According to PBE with harmonic transition-state theory and trapping, hydrogen in copper with 50 ppm added titanium under an applied −1.5 GPa at 168 °C (remark: positive pressure is hydrostatic tension) has a log10 D<sub>eff</sub> (D<sub>eff</sub> in m²/s) of -10.58 and a log10 permeability (mol/m/s/Pa^0.5) of -16.45.

At the PBE with harmonic transition-state theory and trapping level, D in Pd with a vacancy concentration of 1000 ppm (180 °C, +0.8 GPa) (remark: positive pressure is hydrostatic tension) shows a log10 D<sub>eff</sub> (D<sub>eff</sub> in m²/s) of -9.512.

According to PBE with harmonic transition-state theory and trapping, H in W containing 100 ppm Hf at 285 °C has a log10 D<sub>eff</sub> (D<sub>eff</sub> in m²/s) of -8.502 and a log10 permeability (mol/m/s/Pa^0.5) of -17.78.

According to PBE with harmonic transition-state theory and trapping, H in W containing 20 ppm Zr at 265 °C has a log10 D<sub>eff</sub> (D<sub>eff</sub> in m²/s) of -8.553 and a log10 permeability (mol/m/s/Pa^0.5) of -18.17.